DFT results

- ZnAl2Se4 [I-4], neutral Al vacancy (site 1 of 2), 35-atom cell, from the pure elements: SevenNet-0 (machine-learned potential) formation energy 4.4 eV